Computed values

With r2SCAN + spin-orbit coupling, we obtain for Mg2C3 [C2/m] a undoped conductivity over relaxation time (900 K) of 9.2e-05 ×10¹⁸ per Ω m s.